Calculated properties

Within r2SCAN with half a core hole, an O atom (of a hydroxyl; neighbours Zn at 2.04 Å (which has 4 O), In at 2.21 Å (6 O), In at 2.25 Å (6 O); H at 1.008 Å; 1.01 Å from the defect) at interstitial H (charge +1; as a hydroxyl; nearest metals In at 2.3 Å, Zn at 2.5 Å, In at 2.6 Å, In at 2.6 Å and In at 2.9 Å) in In-Zn-O in the amorphous phase (In:Zn at. ratio 1:1) (1 eV line broadening, absolute energy scale set by the measured peak of ZnO) (remark: not checked against measurements; a learned potential made the glass) is found to have a σ_peak (O K-edge absorption, 1st of 2 peaks) of 0.75 Mb and an oxygen K-edge photoabsorption cross section at peak 2 of 2 of 1.46 Mb.
Within ωB97M-V//ωB97X-D3(BJ), gaseous AlCl(NEt2) (name: chloro(diethylamido)aluminium) is found to have a cation relaxation energy (E_relaxed − E_neutral geometry) of -1.36 eV and an energy change of the anion on relaxation from the neutral geometry of -0.60 eV.
a Pca2_1 Hf0.5Zr0.5O2 (101) slab in vacuum (12 cation layers) (bare faces, alternately stacked Hf and Zr planes, polar direction parallel to c) was studied in r2SCAN+rVV10 (remark: not checked against measurements), where its energy of the parent bulk crystal relative to the bulk monoclinic (P21/c) phase equals 38.7 meV per cation.
A Ga atom (neighbours O at 1.80, 1.84, 1.85 and 1.88 Å; nearest metal Ga at 3.09 Å; 4.49 Å from the defect) at an O vacancy holding one H (charge 0; as H on metal; the missing O was bonded to 3 Ga; nearest metals Ga at 1.7 Å, Ga at 1.9 Å, Ga at 2.1 Å, Ga at 3.4 Å and Ga at 3.5 Å) in Ga-Zn-O in the amorphous phase (Ga:Zn at. ratio 5:1) was studied in DFT (r2SCAN) (remark: a learned potential made the glass; it may ionize in a larger cell; this form is never the stable one in HSE06), where its local s spin magnetization inside the PAW sphere equals 0.011 electrons, its p-projected spin density integrated over the atomic PAW sphere equals 0.007 electrons and its d-orbital spin population in the atom's PAW sphere equals 0.001 electrons.
Within HSE06 ΔSCF on r2SCAN geometries, H at an interstitial site in GaN (charge +1, atom: Ga with 4 N at 1.88 to 2.43 Å and 1 H at 1.91 Å, 1.9 Å from the defect) (remark: such values missed their lab check, which had only other elements) is found to have a ΔE_B(Ga 2p) relative to the perfect crystal of 1.23 eV.
the gas-phase reaction Zr(NMe2)3(NEt2) → Zr(NHEt)(NMe2)3 + C2H4 was studied in CCSD(T)//PBE0-D3(BJ) (remark: not checked against measurements), where its 298 K reaction enthalpy equals 81.4 kJ/mol.
Within ωB97M-V//ωB97X-D3(BJ), the gas-phase dissociation SnH3(NHMe)⁺ → SnH3 + NHMe⁺ (rearranged) (remark: not checked against measurements) is found to have a D(0 K) of 0.77 eV.
The N vacancy in c-BN (charge +2, spin 1/2, about Td symmetry, nucleus: B with 4 N at 1.55 to 1.57 Å, 2.57 Å from the atom with the most spin, mean of 12 alike) was studied in hybrid DFT (HSE06) (remark: the sign means little, as η is near 1), where its nuclear quadrupole coupling constant of ¹¹B equals 0.36 MHz and its asymmetry parameter η equals 0.96.
A Ru atom (in C5H5Ru; bonded to 5 C, and to N of the surface) of the adsorbed product of the step RuCp2 → Ru(C5H5)* + C5H5* on bare, unpassivated (100) TiN (surface concentration Γ = 0.86 nm⁻²) was studied in r2SCAN on r2SCAN+rVV10 geometries (remark: the product may have lower forms), where its net Bader charge of the ruthenium atom in the ground state equals -0.08 e, its Ru Bader charge (core-hole state, incl. hole charge) equals -0.32 e and its adsorbate Bader electron gain in the core-hole state (overstates charge transfer) equals 1.13.
the second transition state in the aqueous cleavage of the In-O bond of In(OH)2(H2O)-OZn(OH)(H2O)2 (a cluster model of an oxide of In, Ga, Zn or Sn, such as IGZO or ITO) by oxalic acid (3 further explicit waters, etchant at 1 mol/L, a path on which the metal first binds the new group; at this point: In-O forms) was studied in ωB97M-V/SMD//B3LYP-D4, where its Wiberg bond order between the central In and the leaving O equals 0.40, its IAO partial charge of the central In equals 1.57 e, its charge of the departing O atom in the intrinsic atomic orbital basis equals -0.99 e and its Wiberg bond index (WBI) for the incipient In–O bond equals 0.05.
Within transition-state theory on optB88-vdW//r2SCAN+rVV10, H2O adsorbed on a full inhibitor layer of benzotriazole (bound by benzotriazole + NH2* → C6H4N3* + NH3; 3.4 per nm²) on amorphous Si3N4 with 4.3 NH2 and 4.3 NH per nm² (1.16 nm² cell, gas at 10 Pa) (remark: r2SCAN+rVV10 missed its lab check on layers' densities and losses; one patch of a glass that a learned potential made; the slab has a lower form) is found to have a log10(equilibrium coverage) of the molecularly adsorbed species at 250 °C, as a fraction of sites and with reactions neglected of -5.8.
Within harmonic transition-state theory on optB88-vdW//rev-vdW-DF2, the reaction C2H4* → 2 CH2* on Si-terminated Mo5Si3(110) (remark: the same calculation in rev-vdW-DF2 missed its lab check on barriers) is found to have a log10(k_f/s⁻¹) at 200 °C of -2.1, a log10(k_f/s⁻¹) at 300 °C of 0.5, a log10(k_f/s⁻¹) at 400 °C of 2.3, a log₁₀(k_−1/s⁻¹), reverse step, per site with θ = 1 for each reacting adsorbate, T = 300 °C of 3.0 and a reactive sticking coefficient at 300 °C (log10) of -4.3.
Within DFT (r2SCAN), ZB Al0.75Sc0.25N containing 8.33% boron (cation basis) (cell and ions relaxed to zero stress, single Al32Sc12B4N48 SQS cell) (remark: not checked against measurements) is found to have a total energy difference with respect to the wurtzite phase of 96.0 meV per formula unit.
Tricarbonyl(cycloheptatriene)molybdenum adsorbed on a full inhibitor layer of acetic acid (bound by AcOH → C2H3O2* + ½ H2; 7.4 per nm²), less one molecule per cell, on clean W(110) surface (supercell area of 1.48 nm²) was studied in r2SCAN+rVV10, where its minimum interatomic distance between O of the adsorbed molecule and H of the inhibitor layer equals 2.54 Å, its h(Mo) of the precursor above the uppermost heavy atom of the unperturbed layer equals 4.1 Å and its adsorbate net charge from Bader analysis equals -0.19 e.
H interstitial in an amorphous In-Ga mixed oxide (In:Ga = 3:1 by moles of metal) (180-atom supercell, sample 6) was studied in DFT (r2SCAN) (remark: a learned potential made the glass; not checked against measurements; the RPA puts such levels lower in energy), where its +1/-1 charge-state transition level measured downward from the CBM (each charge at its preferred site, non-hydride configurations excluded at -1) equals -1.17 eV and its depth of the thermodynamic transition level ε(+1/-1) below the CBM, using the most stable site for each charge equals -0.90 eV.
The reaction O-H* + HfCp(NMe2)3 → O-Hf(C5H5)(NMe2)2* + HNMe2 (HfCp(NMe2)3 = (cyclopentadienyl)tris(dimethylamido)hafnium) at a full inhibitor layer of aniline (bound by aniline + OH* → C6H6N* + H2O; 4.2 per nm²) on non-crystalline HfO2 with 6.7 surface OH groups per square nanometer (1.19 nm² slab cell, gas phase at 10 Pa) was studied in transition-state theory on HSE06-D3(BJ)//r2SCAN+rVV10 (remark: not checked against measurements; a spectator ligand has slipped on or left its metal; a surface atom is drawn up, over an unknown barrier; an unconfirmed saddle; one patch of a glass that a learned potential made; with estimated vibrations), where its log10 of the site-normalised net rate (s⁻¹) at 150 °C, parallel reactions not considered equals -28.1, its log10 of the site-normalised net rate (s⁻¹) at 250 °C, parallel reactions not considered equals -24.1 and its log10 of the site-normalised net rate (s⁻¹) at 350 °C, parallel reactions not considered equals -21.4.
Within DFT (r2SCAN), a pair made of the Sc vacancy and H at an interstitial site in cubic Sc2O3 (charge -2, on the Sc site with 6 O at 2.08 to 2.16 Å, atom: O with 3 Sc at 1.97 to 2.06 Å, 2.4 Å from the defect) is found to have a net Bader charge on O in the ground state of -1.31 e and a Δq_Bader(O) relative to the pristine bulk of 0.07 e.
Ag at the coincidence interface of Cu(111) with N-terminated wurtzite AlN(000-1) (most stable site, one solute atom per 0.72 nm², matched at 13:9 surface cells, rotated by 13.9°, AlN strained by -2.2% and -2.2%) was studied in DFT (r2SCAN) (remark: an idealized interface, with no sites tried inside the AlN), where its smallest Ag-Cu spacing around the Ag solute equals 2.62 Å, its net atomic charge of the Ag solute (Bader) equals -0.02 e, its m_Hirshfeld of the Ag solute equals 0.00 μB and its Voronoi polyhedral volume of the Ag solute atom equals 16.1 Å^3.
CNC(CH3)NC* + O* → CNC(CH2)NC* + OH* on Co(0001) was studied in r2SCAN+rVV10//rev-vdW-DF2 (remark: the same calculation in rev-vdW-DF2 missed its lab check), where its barrier height from the separately adsorbed reactants equals 1.26 eV.
A Ga atom (with a share of the trapped electrons; neighbours O at 1.89, 1.90 and 1.93 Å; nearest metal In at 2.60 Å; 2.55 Å from the defect) at interstitial H (charge -1; as a hydroxyl; nearest metals Ga at 2.5 Å, In at 2.5 Å, Ga at 2.6 Å, Ga at 3.0 Å and Ga at 3.0 Å) in a-InGaZnO (In:Ga:Zn = 2:3:1) was studied in HSE06 on r2SCAN geometries (remark: such values missed their lab check; a learned potential made the glass; it may ionize in a larger cell; metals trap two of the electrons, and in HSE06 such forms are almost never as stable as charge +1), where its ⁷¹Ga QCC (C_Q) equals 28.4 MHz and its electric field gradient asymmetry parameter equals 0.13.
HNMe2 adsorbed on Ge(100)-(2×1), with one OH and one H on each dimer, and every OH on the same side of the row (molecular adsorption, coverage 0.78 nm⁻²) was studied in RPBE-D3//r2SCAN+rVV10 (remark: not checked against measurements), where its electronic adsorption energy ΔE_ads, exothermic negative equals -0.76 eV.
Hf0.5Zr0.5O2 in the monoclinic P21/c phase with cation-site fractions of 6.25% Al and 6.25% Y and a compensating O-site vacancy fraction of 3.12% (cell and ions relaxed to zero stress, single Hf14Zr14Al2Y2O62 SQS cell) was studied in HSE06 on r2SCAN+rVV10 geometries (remark: not checked against measurements), where its theoretical VBM–CBM gap (counting any defect levels) equals 5.2 eV.
Within DFT (LDA), TiO2 (anatase, 16 f.u.) with 1 of the Ti sites occupied by Ba and 1 of the O sites vacant (most stable configuration found, fully relaxed, Pm symmetry, ideal anatase axes, a ≤ b) (remark: the same calculation in r2SCAN+rVV10 missed its lab check; the anatase cell is partly reconstructed; functionals disagree on whether it's polar; the cell is polar, so this may be a frozen ferroelectric's response) is found to have a polar soft-mode frequency ω_SM along a of 30 cm-1, a b-axis soft-mode frequency of 122 cm-1, a soft-mode frequency (E ∥ c) of 341 cm-1, a soft-mode fraction of the ionic dielectric constant along a of 0.56, a relative weight of the soft mode in the phonon part of the permittivity (E ∥ b) of 0.11 and a soft-mode fraction of the ionic dielectric tensor component ε_ion,cc of 0.27.
The reaction [C2H5O]* + Ru(tmm)(CO)3 → [C2H5O]Ru(tmm)(CO)2* + CO (Ru(tmm)(CO)3 = tricarbonyl(trimethylenemethane)ruthenium) at a full inhibitor layer of ethanol (bound by EtOH + OH* → C2H5O* + H2O; 4.7 per nm²), less one molecule per cell, on amorphous Ta2O5 with 4.7 OH per nm² (1.27 nm² cell, gas at 10 Pa) was studied in transition-state theory on HSE06-D3(BJ)//r2SCAN+rVV10 (remark: not checked against measurements; an unconfirmed saddle; one patch of a glass that a learned potential made; the slab has a lower form; with estimated vibrations), where its log10 of the site-normalised net rate (s⁻¹) at 150 °C, parallel reactions not considered equals -16.6, its log10 of the site-normalised net rate (s⁻¹) at 250 °C, parallel reactions not considered equals -13.7 and its log10 of the site-normalised net rate (s⁻¹) at 350 °C, parallel reactions not considered equals -11.7.
polar orthorhombic (Pca21) HfO2 with Ce on 6.25% of the cation sites ((111) thin film, -1% epitaxial strain, one Hf30Ce2O64 SQS supercell, lowest unconstrained path found for ferroelectric switching of 32 f.u.) was studied in r2SCAN+rVV10 (remark: not checked against measurements), where its polarisation switching barrier equals 43.9 meV per formula unit.
The reaction [C6H17N2Si]* + Hf(OtBu)4 → OtBu* + [C6H17N2Si]Hf(OtBu)3* (Hf(OtBu)4 = tetrakis(tert-butoxo)hafnium) at a full inhibitor layer of bis(dimethylamino)dimethylsilane (bound by SiMe2(NMe2)2 → SiC6H17N2* + ½ H2; 1.9 per nm²), less one molecule per cell, on clean Ru(0001) surface (1.57 nm² slab cell, gas phase at 10 Pa) was studied in transition-state theory on optB88-vdW//r2SCAN+rVV10 (remark: not checked against measurements; from a constrained structure, not a true saddle; the final products' energy is unknown; with estimated vibrations), where its log10 of the site-normalised net rate (s⁻¹) at 150 °C, parallel reactions not considered equals -24.8, its log10 of the site-normalised net rate (s⁻¹) at 250 °C, parallel reactions not considered equals -19.3 and its log10 of the site-normalised net rate (s⁻¹) at 350 °C, parallel reactions not considered equals -17.0.
Cl/GaAs(110) with 11.8 Cl atoms nm⁻² adsorbed on the originally clean surface (cell area 1.35 nm²) was studied in r2SCAN+rVV10 (remark: a rebuilt layer, which a real surface needn't reach; from a provisional projection), where its arithmetic mean of the Cl-Ga ICOHP over added Cl atoms bonded to 1 Ga equals -6.90 eV and its ICOBI-derived mean bond order of Cl–Ga bonds formed by added Cl having 1 Ga in the first coordination shell equals 0.92.
Within optB88-vdW//rev-vdW-DF2, the reaction Si3H8* → SiH3SiH2* + SiH3* on Si-terminated hexagonal MoSi2(10-11) (remark: the same calculation in rev-vdW-DF2 missed its lab check; a lower path, on which other bonds change too, may exist; further bonds break past the saddle) is found to have a transition-state energy relative to the adsorbed reactant of 1.19 eV and a saddle-point energy with respect to the gaseous reactant of 0.57 eV.
Within scalar-relativistic r2SCAN, the Fe–Lu pair (neutral atoms, isolated) (best candidate found for the electronic ground state) is found to have a gap from the lowest to the next electron configuration found with the atoms 0.7 Å apart of 0.69 eV, a gap from the lowest to the next electron configuration found with the atoms 0.8 Å apart of 0.95 eV, a gap from the lowest to the next electron configuration found with the atoms 1.5 Å apart of 0.76 eV, a gap from the lowest to the next electron configuration found with the atoms 1.6 Å apart of 0.05 eV, a gap from the lowest to the next electron configuration found with the atoms 1.8 Å apart of 0.73 eV and a gap from the lowest to the next electron configuration found with the atoms 2 Å apart of 0.22 eV.
Within DFT (r2SCAN), an O atom (bonded to 2 Ga and 1 Zn; to 1 In, 2 Ga and 1 Zn without the defect; 3.29 Å from the defect) at interstitial H (charge +1; as a hydroxyl; nearest metals Zn at 2.5 Å, In at 2.5 Å, Zn at 2.7 Å, In at 2.8 Å and Ga at 3.5 Å) in a-InGaZnO (In:Ga:Zn = 3:1:2) (remark: not checked against measurements; a learned potential made the glass; includes a lasting rearrangement of the glass; without the cell's charged background, about 0.2 eV higher per unit of positive charge; with the core hole its sign may differ) is found to have an initial-state O 1s core-level shift (CLS) from the mean O binding energy in the defect-free film of 0.31 eV and a ΔE_B(O 1s, initial state) with respect to the same site in the defect-free cell of 0.48 eV.
Within ωB97M-V//ωB97X-D3(BJ), the gas-phase ion-pair formation e⁻ + ZrCl2(NMe2) → ZrCl2⁺ + NMe2⁻ + e⁻ (remark: not checked against measurements) is found to have a thermochemical threshold E_th(0 K) of 10.83 eV.
the Mo(110) surface reaction step MoF6(s) + AlH3(s) → MoF5(s) + AlH3F(s), with (s) denoting an adsorbed surface species was studied in RPBE//rev-vdW-DF2 (remark: an adsorbed state has a lower form, perhaps behind a barrier; only an estimate, as no saddle converged; a reactant or product has no intact minimum; further bonds break past the saddle), where its barrier height from the separately adsorbed reactants equals 1.28 eV.